First-principles data

| crystal | space group | case | theory | remark | electron affinity [eV] | experiment |
|---|---|---|---|---|---|---|
| Bi2BrCl2I3 | - | sheet | HSE06@PBE | doubtful | 3.81 | - |
| HfGeO4 | P2/c | (001) surface, 4.9 Å film | HSEsol | - | 2.67 | - |
| AgP2(001) | P2_1/c | 18.1 Å film | PBE+D3 | - | 5.00 | - |
| SnGeSb4Te8 | - | sheet | GGA-PBEsol | - | 4.22 | - |
| WPbS4(001) | I4_1/a | 11.6 Å film | LDA | - | 5.30 | - |
| Cd5S3Se2 | R3m | (11-20) surface, 8.4 Å film | GGA-PBE | - | 4.25 | - |
| InTe | P63/mmc | sheet, 2 layers | PBE+D3 | - | 4.14 | - |
| TiHfO4(001) | P2_1 | 5.0 Å film | GGA-PBE | - | 1.99 | - |
| WZ GaAs(11-20) | - | 8.0 Å film | WC | - | 3.70 | GaAs (F-43m): electron affinity = 4.06 eV (single crystal, n-type, net donors 1e16 cm-3) |
| Bi4S3Te3 | C2/m | sheet, 2 layers | HSE06 | - | 4.88 | - |
| Bi3SbSeSTe4 | - | sheet | HSE06 | doubtful | 4.26 | - |
| ScInN2 | R-3m | (11-20) surface, 9.9 Å film | GGA-PBE | - | 3.85 | - |